Simulation summary

Within DFT-HSE06, the complex formed by a substitutional B impurity at the Si site and a substitutional Y impurity at the Hf site in hafnon (HfSiO4) (in its lowest form at each charge) (remark: the supercell may bias an open shell's anisotropy; a charge isn't stable at this strain; not checked against measurements) is found to have a change in charged-state formation energy at EF = VBM, q = -1, hydrostatic ΔV/V = +1.5% of -66 meV, a change in defect formation energy at +2% biaxial strain in the (001) plane for charge state -1, with the Fermi level at the VBM of -143 meV and a formation energy at +1% strain under [100] uniaxial stress relative to the unstrained crystal, charge state -1, energetically most favourable orientation, Fermi level at the valence band maximum of -38 meV.
Within r2SCAN+rVV10, the etch step (*O)3Si(OCH3) + HF(g) + HF(g) → (*O)3SiF + CH3OH(g) + HF(g) (HF replacing OCH3, with a second HF as the proton's relay) on α-cristobalite SiO2(101) with 4.9 OCH3 per nm² (1.63 nm² cell) is found to have a zero-point energy term ΔZPE in the reaction barrier from the adsorbed state of 0.01 eV, a ΔZPE (separated reactants → TS) of 0.16 eV, a ΔE_ZPE (coadsorption of both molecules, before reaction) of 0.15 eV and a ΔZPE of reaction (isolated reactants to isolated products) of 0.05 eV.
Within DLPNO-CCSD(T)/CBS//B3LYP-D4 plus ωB97M-V/SMD solvation, acid hydrolysis of the Si–O bond in the low-k organosilicate cluster model Si(CH3)(OH)2-OSiH3 by aqueous H3O⁺ (1 further explicit water, etchant at 1 mol/L, associative path) (remark: this method missed its lab check; with so few waters the separated reactants lie too high, so the etchant seems too reactive) is found to have a G(reactant complex) − G(separated reactants) at 25 °C of 22.6 kJ/mol, a free energy of TS1 (Si–O formation with H transfer) relative to the isolated reactants at 25 °C of 77.1 kJ/mol, a relative Gibbs energy of the intermediate adduct (25 °C, separated reactants taken as zero) of 75.7 kJ/mol, a G(TS2) − G(separated reactants) for Si–O bond breaking with H transfer at 25 °C of 81.3 kJ/mol and a Gibbs free energy of the product complex relative to the separated reactants at 25 °C of 43.1 kJ/mol.
Within rev-vdW-DF2 with HSE06 band edges, Fe on Mg's site in MgZn3Se4 in P-43m (an ordered alloy, with the pure elements as reservoirs) (remark: not checked against measurements) is found to have a formation energy with the Fermi level at midgap of 2.67 eV and a stable charge state q at midgap EF of 0.00 e.